[DFT (PBEsol)] a single Cu adatom on one layer of pseudomorphic Ir on Cu(111) (remark: the same calculation in r2SCAN+rVV10 missed its lab check on metal adatoms; probably depends on the cell's size; the added element's arrangement is assumed): Eb of the adatom relative to the free atom (negative = bound) = -3.358 eV